Simulation summary

When a Ge dangling bond backed by two Ge atoms and one Si atom near the interface of SiO2 on Si0.25Ge0.75(001) at its own lattice constant (0.5 Å into the Si0.25Ge0.75 from interface 2, total charge -1, reaction: Ge-H + H in a bond of the channel → bare Ge + H2) is calculated with r²SCAN (remark: one path at one site in one model; the bonds that change differ from those named; the products have a lower arrangement; the same calculation in HSE06 missed its lab check), the energy of the final state relative to the neutral dangling bond alone, H2 in the gas and an electron at the conduction edge of Si0.25Ge0.75 is 0.11 eV. When a surface Ta atom (bonded to H and 3 N, and to O of the adsorbate; level with the adsorbate-free surface's top heavy atom; one of 2 alike) beside reacted EtOH (split into C2H5O (on Ta) and H (on Ta)) on bare θ-TaN(0001), ending in Ta (coverage 1.12 per nm²) is calculated with r²SCAN ΔSCF on r²SCAN+rVV10 geometries (remark: its lab check passed, but had no case like this; the surface is metastable, as it has a lower form; its calibration, in a metal, may not carry over; other products may be lower), the Ta 4f7/2 core-level binding energy relative to E_F (calibrated against one experimental peak) is 23.05 eV. When a surface Mo atom (bonded to H and 10 Mo; level with the adsorbate-free surface's top heavy atom; one of 2 alike) beside reacted SiH2(NEt2)2 (split into C8H21N2Si (on Mo) and H (on Mo)) on bare Mo(110) (coverage 0.65 per nm²) is calculated with r²SCAN ΔSCF on r²SCAN+rVV10 geometries (remark: its lab check passed, but had no case like this; other products may be lower), the Mo 3d5/2 core-level binding energy relative to E_F (calibrated against one experimental peak) is 227.67 eV, the Mo 3d5/2 core-level shift with respect to the substrate line is -0.23 eV, the Mo 3d5/2 BE shift from the substrate line (initial-state part only) is -0.12 eV and the screening component of the substrate-referenced molybdenum 3d5/2 binding-energy shift is -0.11 eV. When Zn at the Σ3 (111)[1-10] symmetric tilt grain boundary (coherent twin) in fcc Ir (1.3 solute atoms per nm²) is calculated with GGA-PBEsol (remark: the same calculation in r2SCAN missed its lab check), the strongest-binding-site segregation energy, relative to the most stable site in bulk Ir (negative if bound) is -0.21 eV. When a Cl atom (bonded to B; one of 3 alike) of intact adsorbed BCl3 on amorphous Si3N4 with 4.3 F and 4.3 NH per nm² (coverage 0.86 per nm²) is calculated with HSE06 ΔSCF on r²SCAN+rVV10 geometries (remark: not checked against measurements; one small patch, and a learned potential made the glass; the surface is metastable, as it has a lower form), the Cl 2p3/2 binding energy shift relative to Cl bonded to B in gas-phase BCl3 is -3.28 eV. When a barium atom occupying a hafnium lattice site (BaHf) in baddeleyite-type HfO2 (charge -1, spin 1/2, about C1 symmetry, nucleus: Hf with 7 O at 2.02 to 2.32 Å, 2.12 Å from the atom with the most spin) is calculated with DD-PBE0 on HSE06 geometries (remark: this charge is never the stable one), the spin-up minus spin-down electron count in the atom's Voronoi cell is 0.002 electrons. We ran LDA on wurtzite AlN with Mg on 12.5% of the cation sites and Hf on 12.5% of the cation sites, with the dopants confined to every second basal plane (stress-free, Al36Mg6Hf6N48 cell, lowest unconstrained path found for polarization reversal in 48 formula units) (remark: not checked against measurements) and found that its ferroelectric switching barrier is 76.6 meV per formula unit. When the band of the O-H stretch of weakly hydrogen-bonded OH bonded to two Al (2 modes per cell) at the reacting site before the step O-H* + (O)2MoF4* → (O)3MoF3* + HF (earlier: MoF6 binds at O-H and loses F as HF, then the grafted group loses F as HF to another O-H) on (0001)-oriented α-Al2O3 with a hydroxylated surface (15.3 bridging OH sites/nm²) (cell area 1.4 nm²) is calculated with rev-vdW-DF2 (remark: not checked against measurements), the infrared intensity I_⊥ (per cell, field perpendicular to the surface plane) is 40 km/mol.